DFT results

r²SCAN+rVV10 run on potassium bromide K₆Br₅ (#12) finished: distance to the convex hull = 36 meV per atom, energy of cohesion = 2.94 eV per atom, density = 2.50 g cm⁻³
r2SCAN run on CaIn₇ intermetallic (#225) finished: distance to the convex hull = 43 meV per atom